DFT results

r²SCAN predicts that Ca1 Fe1 Sn3 [I4mm] has a L* value of 80, an a* of 1, a CIE 1976 b* coordinate of 1 and a chroma in the CIE L*a*b* colour space of 1.
r2SCAN+rVV10 gives Ge1 Te5 Y5 [C2/m] a L* value of 61, an a* of 0.00, a CIE 1976 b* coordinate of -5 and a chroma in the CIE L*a*b* colour space of 5.
r²SCAN gives LaCrAsO [P4/nmm] a L* value of 58, an a* of 2, a CIE 1976 b* coordinate of -3 and a chroma in the CIE L*a*b* colour space of 4.
r²SCAN gives Au1 Pt4 Sn3 Sr2 [P-4m2] a L* value of 77, an a* of 1, a CIE 1976 b* coordinate of 3 and a chroma in the CIE L*a*b* colour space of 3.
r²SCAN predicts that Al1 Hg1 Sr1 [Imm2] has a L* value of 80, an a* of -1, a CIE 1976 b* coordinate of 6 and a chroma in the CIE L*a*b* colour space of 6.
r²SCAN predicts that B2 C1 Pd2 Sr1 [I4/mmm] has a L* value of 70, an a* of 0.00, a CIE 1976 b* coordinate of -3 and a chroma in the CIE L*a*b* colour space of 4.
r²SCAN gives Cu1 Pt4 Si3 Y2 [P-4m2] a L* value of 75, an a* of -1, a CIE 1976 b* coordinate of 10 and a chroma in the CIE L*a*b* colour space of 10.
r²SCAN gives Ag1 Cu2 Pt9 [P4/mmm] a L* value of 88, an a* of -1, a CIE 1976 b* coordinate of 3 and a chroma in the CIE L*a*b* colour space of 4.